First-principles data

1. hydroxylated α-Al2O3(1-102), with 4.1 terminal OH and 4.1 bridging OH per nm², C atom (in C2H6Al; bonded to 3 H and Al, and to Al of the surface) of reacted AlMe3 (split into C2H6Al (on Al and O) and CH3 (on Al)), coverage 0.82 per nm²: r2SCAN+rVV10 (remark: other products may be lower) smallest bond length d(C–H) 1.09 Å, d_max(C–H) 1.10 Å, d_C-Al 2.02 Å, carbon–aluminum bond distance to the surface 2.26 Å, height z (z = 0 at the top heavy atom of the adsorbate-free surface) 0.6 Å
2. ordered In0.25Al0.75As (P-43m, #215), Ta incorporated on the In sublattice, ordered alloy, under the most favorable growth conditions for the defect, Δμ_Ta = -0.93 eV and Δμ_In = -0.44 eV relative to the elemental phases: r2SCAN with HSE06 band edges (remark: not checked against measurements) charge-state +2 formation energy (E_F at the VB maximum) 1.24 eV, charge-state +1 formation energy (E_F at the VB maximum) 1.76 eV, charge-state 0 formation energy (E_F at the VB maximum) 2.75 eV, charge-state -1 formation energy (E_F at the VB maximum) 4.99 eV, charge-state -2 formation energy (E_F at the VB maximum) 7.64 eV, formation energy with the Fermi level at midgap 2.75 eV
3. amorphous In-Ga oxide (In:Ga = 1:2), Ga atom (neighbours O at 1.81, 1.87, 1.92, 2.08 and 2.08 Å; nearest metal In at 3.06 Å; 2.73 Å from the defect) at interstitial H (charge +1; as a hydroxyl; nearest metals In at 2.5 Å, In at 2.5 Å, In at 2.7 Å, Ga at 2.7 Å and Ga at 2.7 Å): DFT (r2SCAN) (remark: not checked against measurements; a learned potential made the glass; without the cell's charged background, about 0.2 eV higher per unit of positive charge; with the core hole its sign may differ) Ga 1s binding energy shift without final-state effects, relative to the Ga average in the defect-free film 0.07 eV, initial-state ΔBE(Ga 1s) vs. the same atom without the defect 0.33 eV
4. *AlH3Cl → *AlH2Cl + *H on Ni2Al3(10-11) (Al-terminated): r2SCAN+rVV10//rev-vdW-DF2 (remark: this method puts whole depositions too far uphill) ΔE_r (each adsorbed species calculated separately) 0.13 eV
5. amorphous In-Zn oxide (In:Zn = 1:3), Zn atom (bonded to 5 O; 3.32 Å from the defect) at an O vacancy holding one H (charge -1; as H on metal; the missing O was bonded to 1 In and 3 Zn; nearest metals In at 1.7 Å, Zn at 1.9 Å, Zn at 2.0 Å, Zn at 2.2 Å and Zn at 3.1 Å): DFT (r2SCAN) (remark: such values missed their lab check; a learned potential made the glass; it may ionize in a larger cell; metals trap two of the electrons, and in HSE06 such forms are almost never as stable as charge +1) ⁶⁷Zn quadrupole coupling C_Q (eQV_zz/h) -11.8 MHz, electric field gradient asymmetry parameter 0.50
6. the reaction O2* → 2 O* on Rh(111) precovered with 9.9 O per nm², 1.01 nm² cell: rev-vdW-DF2 (remark: not checked against measurements; the layer rearranges into a higher form than its reference, and a lower one may exist; the search may have missed a lower arrangement of the layer) ΔE_r (each adsorbed species calculated separately) -1.65 eV
7. restructured a-SiO2 terminated by free OH after adsorption of 1.4 HF molecules per nm², A = 1.45 nm² per surface cell: r2SCAN+rVV10 (remark: a rebuilt layer, which a real surface needn't reach; from a provisional projection; one patch of a glass that a learned potential made) mean ICOHP of the intact Si–O back bonds before modification, for surface Si bonded to 1 F of the added atoms -8.95 eV, mean ICOHP of the intact Si–O back bonds after modification, for surface Si bonded to 1 added F -8.96 eV
8. a-GaZnO (Ga:Zn = 1:1), O atom (bonded to 1 Ga and 2 Zn at 1.81 to 1.93 Å), no defects, quench #3: DFT (r2SCAN) (remark: such values missed their lab check; a learned potential made the glass; the sign means little, as η is near 1) C_Q(¹⁷O) 4.76 MHz, electric field gradient asymmetry parameter 0.98